Calculated properties

| compound | space group | system | theory | result |
|---|---|---|---|---|
| NbU₂ | P6/mmm | - | SCAN | density of states within about 0.2 eV of the Fermi level 1.538 states/eV per atom; mean Fermi velocity 2.247 10⁵ m/s |
| Zn₂GeAs₃ | Cm | on the lattice of Zn2SnAs3 | HSE06 hybrid DFT | density of states within about 0.2 eV of the Fermi level 0.390 states/eV per atom |
| LaSmRh4Si4 | Cmmm | - | DFT (PBEsol) | density of states within about 0.2 eV of the Fermi level 1.264 states/eV per atom; spin polarisation near the Fermi level 65.05 % |
| BaCo2Si | Pmmn | - | TM | density of states within about 0.2 eV of the Fermi level 0.584 states/eV per atom; spin polarisation near the Fermi level -6.94 %; largest spin moment on one atom 1.463 μB |
| rutile niobium(IV) oxide | P4₂/mnm | - | AM05 | density of states within about 0.2 eV of the Fermi level 0.508 states/eV per atom |
| ZnPdRuBa₂ | Imm2 | on the lattice of Ca2RuPdZn | vdW-DF2 | density of states within about 0.2 eV of the Fermi level 0.324 states/eV per atom |
| Cu₄AgCo₂Ru | R3̄m | - | DFT (PBEsol) | density of states within about 0.2 eV of the Fermi level 1.014 states/eV per atom; spin polarisation near the Fermi level -58.73 %; largest spin moment on one atom 1.582 μB |
| Zr2Cu3AgGe4 | C222 | on the lattice of Zr2Cu3AgSi4 | HLE17 | density of states within about 0.2 eV of the Fermi level 0.324 states/eV per atom |
| AuAsSe | P2₁/m | - | mBEEF | density of states within about 0.2 eV of the Fermi level 0.430 states/eV per atom |
| Sn₂Co₄Mo₃ | P3̄m1 | - | AM05 | density of states within about 0.2 eV of the Fermi level 1.234 states/eV per atom; spin polarisation near the Fermi level -31.01 %; largest spin moment on one atom 1.339 μB |
| Ta5W4Mo | P4/mmm | +3% uniaxial strain along [110], other dimensions held | WC | density of states within about 0.2 eV of the Fermi level 0.710 states/eV per atom |
| NbHf₃CN₂ | Imm2 | -0.5% uniaxial strain along [001] | SOGGA11 | density of states within about 0.2 eV of the Fermi level 0.429 states/eV per atom; energy relative to the unstrained cell 0.483 meV/atom; uniaxial stress, positive in tension -1.936 GPa |